| Crystal | Symmetry | Case | Functional | Remark | Result |
|---|---|---|---|---|---|
| monoclinic GaAlN₂ | Cm, monoclinic | under biaxial strain of -3.6% in the (100) plane | PW91 | - | hole mass (harmonic mean over directions) 0.646 m_e |
| SrSc2TiO6 | R32 | - | AM05 | doubtful | hole mass (harmonic mean over directions) 1.586 m_e |
| monoclinic MgZnO₂ | C2/m, monoclinic | - | r²SCAN+rVV10 | - | hole mass (harmonic mean over directions) 1.087 m_e |
| cubic SrCaHf₂O₆ | Fm3̄m, cubic | constrained to the SrCaTi₂O₆ lattice | GGA-PBEsol | - | hole mass (harmonic mean over directions) 0.531 m_e |
| trigonal Zn₂SSe | P3m1, trigonal | under biaxial strain of +2.25% in the (0001) plane | r²SCAN | - | hole mass (harmonic mean over directions) 0.386 m_e; energy relative to the unstrained cell 9.083 meV/atom; mean in-plane stress, positive in tension 3.106 GPa |
| monoclinic InAuS₃ | C2/c, monoclinic | under biaxial strain of +1.2% in the (100) plane | GGA-PBE | - | hole mass (harmonic mean over directions) 1.632 m_e; energy relative to the unstrained cell 1.020 meV/atom; mean in-plane stress, positive in tension 0.582 GPa |
| trigonal KAgBr₂ | P3̄m1, trigonal | - | r²SCAN | - | hole mass (harmonic mean over directions) 1.165 m_e |
| cubic KNaZn₂F₆ | Fm3̄m, cubic | - | GGA-PBE | doubtful | hole mass (harmonic mean over directions) 1.138 m_e |
| tetragonal Lu₂ScAlO₆ | I4/m, tetragonal | - | GGA-PBEsol | doubtful | hole mass (harmonic mean over directions) 1.307 m_e |
| rhombohedral CdZnSn₂O₆ | R3, rhombohedral | under biaxial strain of -0.8% in the (0001) plane | GGA-PBE | - | hole mass (harmonic mean over directions) 2.603 m_e; energy relative to the unstrained cell 1.677 meV/atom; mean in-plane stress, positive in tension -2.462 GPa |
| monoclinic TaVO₅ | Pm, monoclinic | - | DFT-LDA | - | hole mass (harmonic mean over directions) 1.784 m_e |
| trigonal ZrSn₃S₄Se₄ | P3m1, trigonal | +2.4% (0001) biaxial strain, out-of-plane dimension fixed | LAK | - | hole mass (harmonic mean over directions) 0.339 m_e |